First-principles data

r2SCAN+U run on V4O5F7 (space group #1) finished: me* along [110] = 2.2 mₑ, effective mass mn* for electrons 2° away from [1−10] = 3.6 mₑ